DFT results

formula & space group & method & result \\
\hline
Mg₅In₄Sn & P4/mmm & r2SCAN & interband ε2 (3 eV) 7.2; interband ε2 (5 eV) 1.4 \\
Zr₂NbSn & P4/mmm & r2SCAN & interband ε2 (0.5 eV) 48; interband ε2 (0.75 eV) 40; interband ε2 (1 eV) 41; interband ε2 (1.25 eV) 32; interband ε2 (1.5 eV) 27; interband ε2 (2 eV) 23 \\